{"formula": "tetragonal Au2 In1 Ni1", "sg": "P4/mmm, #123", "case": "using the PdAu2In cell parameters", "xc": "r²SCAN", "density of states within about 0.2 eV of the Fermi level [states/eV per atom]": 0.496, "mean Fermi velocity [10⁵ m/s]": 5.921, "spin polarisation near the Fermi level [%]": -9.78, "largest spin moment on one atom [μB]": 0.316, "Drude plasma energy (mean over directions) [eV]": 5.976, "Drude plasma energy (in the basal plane) [eV]": 6.330}